r²SCAN predicts that the v_C–Cl_C center in 4H-carborundum (hh configuration (hexagonal C site + hexagonal C site), total magnetic moment 1 μB for q = +2 and 0 μB for q = +1, metastable configuration for q = +2) has a configuration coordinate displacement ΔQ for the +2/+1 transition of 1.43 amu^½ Å and a largest shift in atomic position between the relaxed +2 and +1 charge states of 0.23 Å.

r²SCAN gives an O vacancy with added N near the interface of amorphous SiO2 on amorphous InGaZnO4 (1.6 Å into the amorphous SiO2 from interface 1) (remark: one site in one model; shallow levels aren't counted) a stable charge state q at EF = EV (amorphous InGaZnO₄) of 0.00 e and a charge state of lowest formation energy at the conduction band minimum of amorphous InGaZnO₄ of -1 e.

rev-vdW-DF2//r2SCAN+rVV10 predicts that the reaction O-Hf(NEt2)3* + H2O → O-Hf(NEt2)2(OH)* + HNEt2 (co-reactant's ligand exchange; following O-H* + Hf(NEt2)4 → O-Hf(NEt2)3* + HNEt2; the grafted Hf is bonded to two O of the surface) on hydroxylated monoclinic HfO2(-111), with 2.3 terminal OH and 2.3 bridging OH per nm² (1.31 nm² cell) (remark: not checked against measurements) has a precursor-state adsorption energy before reaction (negative = bound) of -1.13 eV, an energy change on going from the separated reactants to the separated products of -1.21 eV and an E_rxn with the gaseous product still adsorbed, relative to the separated reactants of -0.38 eV.

r2SCAN+rVV10 gives the band of the symmetric W-O stretch of O bonded to three W (8 modes per cell) on W(110), with half a layer of O in threefold hollows (2×1) (cell area 1.1 nm²) (remark: such values missed their lab check in r2SCAN+rVV10) a harmonic wave number of the lowest-energy mode in the band of 552 cm⁻¹ and a harmonic vibrational frequency of the band's highest mode of 597 cm⁻¹.

r2SCAN-D4//ωB97X-D3(BJ) predicts that the gas-phase dissociative ionization e⁻ + ScEtCl2 → ScEtCl + Cl⁺ + 2 e⁻ (remark: not checked against measurements) has an Eth (thermochemical, 0 K) of 18.45 eV.

PBEsol (partly with r2SCAN force constants) + T-matrix and Boltzmann transport predicts that As_Ga in β-gallium sesquioxide in C2/m (octahedrally coordinated Ga site, q = +2, defect density 1e20 cm⁻³, without phonon-carrier scattering) (remark: the same calculation in r2SCAN missed its lab check on dopants that give free carriers; the defect's scattering is probably a little low; the longest shear waves are probably too slow) has a mode-averaged phonon-defect scattering rate at ν = 1 THz of 0.13 ns⁻¹.

HSE gives a Si atom (bonded to 1 O at 1.74 Å, 1 Si at 2.33 Å and 1 Ge at 2.44 Å; 3.1 Å from the defect's centre; 0.8 Å into the amorphous SiO2 from the interface) at an O vacancy with added F (charge -1; 3.8 Å into the amorphous SiO2 from the interface) in a stack of SiO₂ on Si₀.₇₅Ge₀.₂₅(001) biaxially strained to the Si lattice constant (remark: one small model of the interface; the alloy is an ordered stand-in) a ground-state IAO charge of Si of 0.23 e.

HSE06 ΔSCF on r2SCAN+rVV10 geometries predicts that a C atom (bonded to H, O and 2 C) of intact adsorbed AlMe2(OiPr) on amorphous Al₂O₃ surface at a coverage of 7.2 OH per nm² (at a coverage of 0.90/nm²) (remark: its lab check passed, but had no case like this; one small patch, and a learned potential made the glass; the surface is metastable, as it has a lower form; a bond of the surface opens) has a C 1s BE (vs. E_vac of the adsorbate-free surface, one-point calibration to experiment) of 291.72 eV.

ωB97M-V/C-PCM//B3LYP-D4 gives the aqueous cleavage of the Sn-O bond of Sn(OH)3-OSn(OH)3 (a cluster model of SnO2) by oxalic acid (explicit solvation by 3 further H2O, 1 mol dm⁻³ etchant, mechanism in which the metal first coordinates the new ligand) (remark: this method missed its lab check; no saddle was found, so a constrained structure stands in for it; includes the metal's uptake of water; the metal may hold too few waters; forms with a further bridge, which can be much lower, were left out) a G(TS4) − G(separated reactants) for Sn-O cleavage at 25 °C of -101.2 kJ/mol.

r²SCAN predicts that an O atom (bonded to 1 In and 2 Ga at 1.88 to 2.13 Å) in amorphous In-Ga-Zn oxide (In:Ga:Zn = 3:2:1) (defect-free, quenched sample 2) (remark: such values missed their lab check; a learned potential made the glass) has an oxygen-17 quadrupolar coupling C_Q of 3.55 MHz and a quadrupolar asymmetry of 0.22.

harmonic transition-state theory on RPBE//rev-vdW-DF2 predicts that cyclo[C(CHC)CCCHCHCH]* → cyclo[C(CC)CCCHCHCH]* + H* on Mo(321) has a log10 k_fwd (s⁻¹) at 200 °C of 3.0, a log10 k_fwd (s⁻¹) at 300 °C of 4.8, a log10 k_fwd (s⁻¹) at 400 °C of 6.1 and a common logarithm of the rate constant of the back reaction in s⁻¹ per site, at 300 °C and unit coverages of 2.4.

HSE06 (relaxed in HSE06) gives an O vacancy with one H inside, in amorphous GaZnO (cation ratio Ga:Zn = 1:1) (remark: a learned potential made the glass; not checked against measurements; the RPA puts such levels lower in energy; some of its traps are shallow in r2SCAN, and may ionise in a larger cell) a transition energy E(+1/-1), standard deviation over sites of 0.27 eV and a std. dev. of ε(+1/-1) across sites, each charge state taken after any hop to lower energy of 0.27 eV.